Computed values

[DFT (r2SCAN)] tetragonal K3UO2F5 (I41/a): density ρ = 4.26 g/cc, formation energy with respect to competing phases = -11 meV per atom, cohesion energy = 4.96 eV per atom; vs observed: density = 4.263 g/cm³ (tetragonal, single crystal, given as specific gravity)
[r2SCAN+U] tetragonal KCuNiF6 (P42/mmc): magnetization M = 0.0 μB per atom
[DFT (PBE)] cubic Na4LiB3O6 (Im-3m): formation energy per atom = -1.7 eV per atom
[G0W0 with the Bethe-Salpeter equation (from r2SCAN)] K4SeBr2 (R-3m) (remark: estimated for the indirect exciton, with the direct one at 3.78 eV): theoretical G0W0+BSE optical gap = 3.68 eV
[r2SCAN+U] triclinic Mn6Ge11O28 (P-1): formation energy per atom = -1.9 eV per atom
[DFT (r2SCAN)] TiNi6B3 (P63mc): V/N = 10 Å^3/atom
[DFT (r2SCAN)] trigonal Mg2Ir2BeB (P3212): magnetization M = 0.0 μB per atom
[DFT (PBE)] Na2MnFeH6 (R3m): V/N = 10 Å^3/atom